Calculated properties

Ba2Si (Pnma, orthorhombic) | r2SCAN | Ba 5p PDOS per atom integrated over occupied states 6.0 | Ba 5p-band center vs. VBM (occupied states) -14.03 eV | Si 3p PDOS per atom integrated over occupied states 4.3 | Si 3p-band center vs. VBM (occupied states) -0.90 eV
Hg2KF7 (Cmmm, orthorhombic) | r2SCAN | K 3p PDOS per atom integrated over occupied states 6.0 | centroid of the occupied K 3p PDOS (EF = 0) -10.71 eV | Hg 5d PDOS per atom integrated over occupied states 9.6 | centroid of the occupied Hg 5d PDOS (EF = 0) -4.82 eV | F 2p PDOS per atom integrated over occupied states 5.6 | centroid of the occupied F 2p PDOS (EF = 0) -2.47 eV
C12H10Br2HgN2 (P-1, triclinic) | r²SCAN+rVV10 | N 2p PDOS per atom integrated over occupied states 3.6 | N 2p-band center vs. VBM (occupied states) -4.51 eV | H 1s PDOS per atom integrated over occupied states 0.7 | H 1s-band center vs. VBM (occupied states) -5.73 eV | Hg 5d PDOS per atom integrated over occupied states 10 | Hg 5d-band center vs. VBM (occupied states) -5.27 eV
MnCu2Na2Te4 (C2/m, monoclinic) | r2SCAN | Cu 3d PDOS per atom integrated over occupied states 9.8 | centroid of the occupied Cu 3d PDOS (EF = 0) -2.57 eV | Mn 3d PDOS per atom integrated over occupied states 5.4 | centroid of the occupied Mn 3d PDOS (EF = 0) -3.38 eV | Te 5s PDOS per atom integrated over occupied states 1.8 | centroid of the occupied Te 5s PDOS (EF = 0) -11.16 eV
LaErO3 (Pnma) | r2SCAN | La 5d PDOS per atom integrated over occupied states 1.2 | La 5d-band center vs. VBM (occupied states) -1.82 eV | La 4f PDOS per atom integrated over occupied states 0.2 | La 4f-band center vs. VBM (occupied states) -1.03 eV | Er 5d PDOS per atom integrated over occupied states 1.2 | Er 5d-band center vs. VBM (occupied states) -1.93 eV
Co5Ti (Cmmm, orthorhombic) | r2SCAN | Ti 3d PDOS per atom integrated over occupied states 3.0 | centroid of the occupied Ti 3d PDOS (EF = 0) -2.64 eV | Co 3d PDOS per atom integrated over occupied states 7.8 | centroid of the occupied Co 3d PDOS (EF = 0) -2.66 eV
C15H10BrClO3S (P-1) | r²SCAN+rVV10 | C 2p PDOS per atom integrated over occupied states 2.7 | C 2p-band center vs. VBM (occupied states) -4.90 eV | H 1s PDOS per atom integrated over occupied states 0.7 | H 1s-band center vs. VBM (occupied states) -5.70 eV | O 2p PDOS per atom integrated over occupied states 4.6 | O 2p-band center vs. VBM (occupied states) -4.09 eV
YTiSi2O7 (C2) | r²SCAN+U | Y 4d PDOS per atom integrated over occupied states 1.1 | Y 4d-band center vs. VBM (occupied states) -5.38 eV | Ti 3d PDOS per atom integrated over occupied states 2.0 | Ti 3d-band center vs. VBM (occupied states) -3.06 eV | Si 3p PDOS per atom integrated over occupied states 0.9 | Si 3p-band center vs. VBM (occupied states) -6.62 eV